RuNiAl3 (I4mm), (110) surface, 4.3 Å film
functional: DFT-PBEsol
average distance from each atom to its closest neighbor: 2.449 Å
distance between the top and bottom atomic planes of the slab: 2.344 Å
shortest nearest-neighbor distance: 2.411 Å

1T-Sc2CCl2, 2D form, 3-layer stack
functional: DFT-r2SCAN
CBM depth below vacuum: 4.98 eV

trigonal ordered Sn0.25Si0.75 (P3m1), neutral point defect V_{Si} (next to 4 Si), 36-atom host supercell
functional: DFT-r2SCAN
average nearest-neighbor outward relaxation at the defect site: -0.600 Å
maximum host-atom displacement: 2.262 Å

Si3H, 2D form, outermost H replaced by F
functional: DFT-PBEsol
average distance from each atom to its closest neighbor: 1.975 Å
thickness t measured between outermost atomic centres: 10.27 Å

tetragonal Ba2CaPbTi4O12 (I4/mmm)
functional: DFT-PBEsol
formation energy: -2.97 eV atom⁻¹

alpha-zirconium monosilicide (Pnma), (100) slab, film 3.5 angstroms in thickness
functional: DFT-PBE
average distance from each atom to its closest neighbor: 2.565 Å
distance between the top and bottom atomic planes of the slab: 2.007 Å
shortest nearest-neighbor distance: 2.473 Å

hexagonal InAlS3 (P63/mmc), neutral point defect Li_{i}, 30-atom host supercell
functional: DFT-PBEsol
maximum host-atom displacement: 0.164 Å

tetragonal indium bismuthide (P4/nmm)
functional: DFT-PBE
formation energy: 0.00 eV atom⁻¹

ordered SbTa0.5Nb0.5S4, 2D form
functional: DFT-PBEsol
work function Φ: 5.64 eV

3R-WS2 (R3m), sheet, 2 layers
functional: PBE+D3(BJ)
average distance from each atom to its closest neighbor: 2.409 Å
thickness t measured between outermost atomic centres: 9.216 Å
avg. interlayer spacing: 6.065 Å

Fe3Co2Ni (P4/mmm), neutral Ni vacancy, 24-atom cell, from the pure elements
functional: DFT-PBEsol
E_f: 1.36 eV

hexagonal NbWS4 (P-6m2), neutral point defect V_{S} (next to 3 Nb), pure-element reservoirs, 24-atom supercell
functional: PBE+D3(BJ)
E_f: 2.84 eV